We ran r²SCAN+rVV10 on substitutional cadmium on the antimony site (9-fold site) in Sb3 Si1 Ti2 [P-4m2] (substitution level 1/12) (remark: doubtful: it includes the strain energy of another functional's geometry) and found that its substitution energy E_sub is 1.2 eV.

We ran DFT-PBEsol on the Cl4 Pa1 (001) surface [I4_1/amd] (13.1 Å thick layer) and found that its net spin moment is 0.2 Bohr magnetons per atom.

We ran DFT-PBEsol on Si6 Ta1 V2 [C222] and found that its θD^el is 680.4 K.

We ran HISS on Al2 N1 P1 [Cm] and found that its me* is 0.39 m_e.

When substitutional yttrium on the platinum site in L12 TiPt3 [Pm-3m] (substitution level 1/24) is calculated with DFT-PBEsol, the DOS within ~0.4 eV of EF is 0.685 states/eV per atom.

When Cu1 Ge2 Hf1 [P4/nmm] is calculated with MS-B86bl (remark: doubtful: it includes the strain energy of another functional's geometry), the formation energy from the elements is -0.5 eV per atom.

We ran DFT-r2SCAN on substitutional silicon on the gallium site in B1 Ga2 Mg3 Ru3 [P31m] (substitution level 1/6) and found that its DOS within ~0.4 eV of EF is 0.396 states/eV per atom.

When Cs2MnBr6 [Fm-3m] is calculated with r²SCAN+rVV10, the maximum site-projected spin moment is 3.273 μB.

We ran DFT-PBEsol on a thin film exposing the (001) face of N1 Th1 (~13 Å thick, outermost Th replaced by Sc) and found that its mean nearest-neighbor separation is 2.248 angstrom, its vertical height h between the lowest and highest atoms is 9.655 angstrom and its distance from a substituted site to the nearest host atom in the film is 2.068 angstrom.

We ran DD-RSH-CAM on a neutral vacancy on the zirconium sublattice in Cl1 H1 S1 Zr1 [R3m] (calculated in a cell of 28 atoms) and found that its calculated width of the largest electronic gap close to EF is 2.555 eV and its calculated HOMO-LUMO gap is 0.000 eV.

We ran r²SCAN+D3(BJ) on a neutral native magnesium interstitial in Ca1 Mg2 S3 [P-3m1] (calculated in a cell of 24 atoms) (remark: doubtful: the moment doesn't fit the electron count, so bands are partly filled on this k-mesh) and found that its calculated width of the largest electronic gap close to EF is 2.344 eV and its calculated HOMO-LUMO gap is 0.000 eV.

We ran DFT-HSE06 on the Ag1 La8 Sn2 (010) surface [C2/m] (8.0 Å thick layer) and found that its DOS within ~0.2 eV of EF is 0.921 states/eV per atom.

We ran r²SCAN+SOC on the Al1 Ga8 Pd6 (10-11) surface [R-3] (11.7 Å thick layer) (remark: doubtful: it includes the strain energy of another functional's geometry) and found that its surface energy is 1.3 J/m2.

When the (100) surface of YRhBi2 [P4/nmm] (6.8 Å film) is calculated with BEEF-vdW, the E_vac − EF is 4.2 eV.

We ran DFT-r2SCAN on the Au1 O2 Rh1 (10-10) surface [P6_3/mmc] (13.3 Å thick layer) and found that its surface energy is 1.2 J/m2.

We ran HSE12 on Ca1 La2 Ru1 [C2/m] and found that its DOS within ~0.2 eV of EF is 0.526 states/eV per atom.